{"compound": "V2MoO8", "space_group": "Cmm2", "method": "mTASK", "theoretical energy gap [eV]": 1.60}
{"compound": "TaPtS2Se2", "space_group": "Pm, no. 6", "method": "HSE06+D3(BJ)", "theoretical energy gap [eV]": 0.00}
{"compound": "Y6ScInN8", "space_group": "P2/m, no. 10", "method": "r²SCAN0", "theoretical energy gap [eV]": 2.46}
{"compound": "Li2Al2GeO6", "space_group": "C2/m", "method": "PBEsol", "theoretical energy gap [eV]": 4.79}